Calculated properties

Crystal  Symmetry  Functional  Result
LiCuRuBr6  R3  HLE16  maximum spin magnetic moment on a single atom 1.366 μ_B
CaNiIn4  Cmcm  HSE06  theoretical bandgap 0.00 eV